{"formula": "Ni₄CuSe₈", "sg": "F4̄3m", "case": "(001) face, 9.9 Å thick film", "xc": "SevenNet-0 (machine-learned potential)", "surface energy [J/m2]": 0.19}
{"formula": "YCu3Ga2", "sg": "P63/mmc", "case": "(10-10) surface, 7.1 Å film", "xc": "GGA-PBEsol", "surface energy [J/m2]": 1.66}
{"formula": "AuNiSb", "sg": "F4̄3m", "case": "(110) face, 6.4 Å thick film", "xc": "HSE", "remark": "doubtful: it includes the strain energy of another functional's geometry", "surface energy [J/m2]": 0.91}
{"formula": "Ga₄AlP₅", "sg": "R3m", "case": "(112̄0) face, 7.7 Å thick film", "xc": "PET-OMat-S (machine-learned potential)", "surface energy [J/m2]": 0.77}
{"formula": "AlBNP", "sg": "P3m1", "case": "(112̄0) face, 6.3 Å thick film", "xc": "TPSS", "remark": "doubtful: it includes the strain energy of another functional's geometry", "surface energy [J/m2]": 1.27}
{"formula": "AlB₂As₃", "sg": "I4̄m2", "case": "(100) face, 3.5 Å thick film", "xc": "HSE12s", "remark": "doubtful: it includes the strain energy of another functional's geometry", "surface energy [J/m2]": 0.71}
{"formula": "AuCuGa2O4", "sg": "P-6m2", "case": "(11-20) surface, 7.5 Å film", "xc": "r²SCAN", "surface energy [J/m2]": 1.17}
{"formula": "ZrNH", "sg": "F-43m", "case": "(110) surface, 5.3 Å film", "xc": "GGA-PBEsol", "surface energy [J/m2]": 1.55}